First-principles data

Within HSE06 at r²SCAN's lattice, B on Al's site next to Zr on Al's site in wurtzite AlN (P63mc) (charge -1, Cs symmetry) is found to have a d_min(B–N) at the defect of 1.444 Å.